{"compound": "GaScAl2N4", "space_group": "I-4m2", "method": "r2SCAN meta-GGA", "formation energy per atom [eV/atom]": -1.3}
{"compound": "CaNi2AlIn", "space_group": "I-4m2", "method": "DFT (PBEsol)", "formation energy per atom [eV/atom]": -0.3}